Formula & Symmetry & Theory & Result \\
\hline
Au₃PtCa & Cmcm, No. 63 & r2SCAN & mean Bader atomic volume of calcium 13.6 Å³; mean Bader atomic volume of platinum 20.0 Å³; mean Bader atomic volume of gold 22.5 Å³ \\
Ba2TeSe & P4/mmm & r2SCAN+rVV10 & elastic stiffness C11 62.0 GPa; elastic stiffness C12 34.5 GPa; elastic stiffness C13 10.7 GPa; elastic stiffness C33 86.0 GPa; elastic stiffness C44 13.5 GPa; elastic stiffness C66 37.7 GPa \\
FeCoBiO₅ & Pbam, No. 55 & r2SCAN+U & magnitude of the Fe spin magnetic moment with spin-orbit coupling 3.72 Bohr magnetons \\
AlZn₂Sc & Ama2, No. 40 & r2SCAN & mean Bader atomic volume of scandium 11.5 Å³; mean Bader atomic volume of zinc 18.2 Å³; mean Bader atomic volume of aluminum 17.6 Å³ \\